DFT results

## the reaction CH3CH* → CH3* + CH* on Ru(10-15)
harmonic transition-state theory on optB88-vdW//rev-vdW-DF2 results
remark: the same calculation in rev-vdW-DF2 missed its lab check on barriers
log10(k_f/s⁻¹) at 200 °C: 3.2
log10(k_f/s⁻¹) at 300 °C: 4.9
log10(k_f/s⁻¹) at 400 °C: 6.1
log10(k_rev/s⁻¹) at 300 °C, per site at unit coverages: -0.3

## N2* dissociation to 2 N* on Rh(111) pre-covered with 9.9 O atoms/nm², 1.01 nm² cell
harmonic transition-state theory on optB88-vdW//rev-vdW-DF2 results
remark: the same calculation in rev-vdW-DF2 missed its lab check on clean surfaces' barriers; the barrier may be too high, as the path starts above the reactants' lowest state; the layer rearranges into a higher form than its reference, and a lower one may exist; the search may have missed a lower arrangement of the layer
log10(k_f/s⁻¹) at 200 °C: -32.6
log10(k_f/s⁻¹) at 300 °C: -25.3
log10(k_f/s⁻¹) at 400 °C: -20.2
log10 of the reactive sticking coefficient at 300 °C, neglecting site blocking by the layer: -36.9